{"compound": "Fr3Ag3Sb2", "space_group": "R-3m", "method": "r2SCAN", "remark": "doubtful", "mean electron effective mass [m_e]": 0.31}
{"compound": "AlGaGe2Se2", "space_group": "P2/m", "method": "LDA", "mean electron effective mass [m_e]": 0.09}
{"compound": "chalcopyrite AgGaSe2", "method": "HSE06", "mean electron effective mass [m_e]": 0.12}
{"compound": "Cu2CdSiS2Se2", "space_group": "Fmm2", "method": "BEEF-vdW", "mean electron effective mass [m_e]": 0.15}
{"compound": "Mg3Te2Se", "space_group": "Immm", "method": "PBEsol", "remark": "doubtful", "mean electron effective mass [m_e]": 0.23}
{"compound": "ZnSnPSb", "space_group": "Cc", "method": "r2SCAN", "mean electron effective mass [m_e]": 0.05}
{"compound": "SnSi3As4S4", "space_group": "P1", "method": "r2SCAN+D3(BJ)", "mean electron effective mass [m_e]": 0.49}
{"compound": "CsRb3Sc4S8", "space_group": "R3m", "method": "r2SCAN", "mean electron effective mass [m_e]": 0.78}